CHOH adsorbed on Ru(0001) precovered with 1.3 (EtCp) per nm², 1.59 nm² cell / r²SCAN+rVV10//rev-vdW-DF2 (remark: the same calculation in rev-vdW-DF2 missed its lab check on clean surfaces; an adsorbed state may be short-lived) / E_f [CH4(g)/H2O(g)/H2(g) reference] 1.34 eV
amorphous Si3N4 surface with 4.3 NH2 nm⁻² and 4.3 NH nm⁻², reaction [C2H3O2]* + Ru(dmpd)2 → dmpd* + [C2H3O2]Ru(dmpd) (Ru(dmpd)2 = bis(2,4-dimethylpentadienyl)ruthenium) at a full inhibitor layer of acetic acid (bound by AcOH + NH2* → C2H3O2* + NH3; 4.3 per nm²), 1.16 nm² supercell, gas pressure 10 Pa / transition-state theory on optB88-vdW//r²SCAN+rVV10 (remark: not checked against measurements; from a constrained structure, not a true saddle; its edge-sharing tetrahedra may be unusually reactive; one patch of a glass that a learned potential made; the final products' energy is unknown; the slab has a lower form; with estimated vibrations) / log10 of the site-normalized net reaction rate in s⁻¹ at 150 °C, with competing channels neglected -56.8 / log10 of the site-normalized net reaction rate in s⁻¹ at 250 °C, with competing channels neglected -46.4 / log10 of the site-normalized net reaction rate in s⁻¹ at 350 °C, with competing channels neglected -39.2
Cl at the Σ11 (332)[1-10] symmetric tilt grain boundary in fcc Cu, substituting on the most compressed Cu site, one solute atom per 1.20 nm² / DFT-r2SCAN (remark: this method missed its lab check) / energy change on moving the solute from a substitutional site in bulk Cu to the segregation site -0.03 eV
dissociative ionization of gaseous Ir(PF3)2 by electron impact to give Ir(PF3) + PF3⁺ + 2 e⁻ / PBE0-D3(BJ)//ωB97X-D3(BJ) (remark: not checked against measurements) / thermochemical threshold Eth(0 K) 12.83 eV
gas-phase dissociation Si(CH2tBu)Cl3⁻ → Si(CH2tBu)Cl2 + Cl⁻ / ωB97M-V//ωB97X-D3(BJ) (remark: not checked against measurements) / energy of dissociation at 0 K 1.52 eV
single Ge_Al defect in the first atomic layer of CoAl(110) (Al/Co termination) / BEEF-vdW on rescaled rev-vdW-DF2 geometries (remark: the same calculation in rev-vdW-DF2 missed its lab check on pure metals) / Ge_Al defect formation energy with chemical potentials from solid Ge and solid Al -0.05 eV / segregation energy relative to the equivalent site 4.1 Å below the surface (negative if this site is favored) -0.97 eV
Ag at the Σ7 (321)[-111] symmetric tilt grain boundary in bcc Mo, one solute atom per 0.93 nm² / DFT-r2SCAN (remark: this method missed its lab check) / segregation energy at the most stable site, relative to a substitutional site in bulk Mo (negative = favorable segregation) -0.82 eV
InGaZnO4 (amorphous), O atom (bonded to 1 Ga and 3 Zn; to 1 Ga and 2 Zn without the defect; 2.50 Å from the defect) at interstitial H (charge -1; as H on metal; nearest metals In at 1.9 Å, Zn at 2.1 Å, Ga at 2.1 Å, Zn at 2.3 Å and In at 3.1 Å) / LAK on r²SCAN geometries (remark: such values missed their lab check; a learned potential made the glass; usually not the lowest form at this charge) / nuclear quadrupole coupling constant C_Q of ¹⁷O 3.65 MHz
an isolated pair of neutral O and Ag atoms, lowest electronic state found / scalar-relativistic r²SCAN / energy of the second-lowest electron configuration found relative to the lowest at r = 1.6 Å 0.54 eV / energy of the second-lowest electron configuration found relative to the lowest at r = 1.8 Å 0.91 eV
aqueous cleavage of the Hf-O bond of Hf(OH)3-OAl(OH)2(H2O) (a cluster model of doped or mixed HfO2) by OH⁻, hydrolysis reaction, 3 additional explicit waters, etchant concentration 1 mol/L / PBE0-D3(BJ)/SMD//B3LYP-D4 (remark: this method missed its lab check; the metal has fewer neighbors than in many solids, so may react far more easily than its film; the metal may hold too few waters; ωB97M-V's barriers on metals are below measured ones; forms with a further bridge, which can be much lower, were left out) / overall free-energy barrier ΔG‡ (25 °C, largest climb from the reactants or any earlier minimum) 38.5 kJ mol⁻¹ / decadic logarithm of the Eyring–Polanyi rate per bond in s⁻¹ at 25 °C with etchant at 1 mol dm⁻³ 6.1
In on Al's site near the interface of amorphous Al2O3 on amorphous InGaZn4O7, 0.9 Å into the amorphous Al2O3 from interface 1, at a site bonded to 4 O / DFT-r2SCAN (remark: one site in one model; shallow levels aren't counted) / lowest-formation-energy charge state across the whole amorphous InGaZn4O7 band gap 0.00 e
monoclinic gallium oxide, N-on-O substitution next to a vacant O site, charge 0, spin 1/2, on the O site with 3 Ga at a mean 1.91 Å and the O site with 4 Ga at a mean 2.01 Å, about Cs symmetry, nucleus: Ga with 3 O at 1.85 to 1.88 Å, with the most spin / PBEsol on HSE06 geometries (remark: this charge is never the stable one; the isotropic part lacks core polarization) / isotropic hyperfine parameter a(⁶⁹Ga) 2185 MHz / ⁶⁹Ga anisotropic hyperfine parameter b (A∥ = a + 2b) 63.3 MHz